First-principles data

1. monoclinic ZrO2 (P21/c), C on O's site next to Nb on Zr's site, charge -2, spin 1/2, on the O site with 4 Zr at a mean 2.21 Å, about C1 symmetry, nucleus: Zr with 7 O at 2.06 to 2.27 Å, 3.46 Å from the atom with the most spin: PBEsol on HSE06 geometries (remark: hardly checked against measurements for such a metal; the isotropic part lacks core polarization) Zr-91 spin-dipolar hyperfine constant A_dip (A∥ = A_iso + 2A_dip) 0.03 MHz